Calculated properties

PBE run on (112̄0)-oriented MgCd₂ZnS₄ surface [P3m1, No. 156], slab thickness = 10.0 Å (remark: doubtful: it includes the strain energy of another functional's geometry) finished: specific surface energy = 0.3 J/m2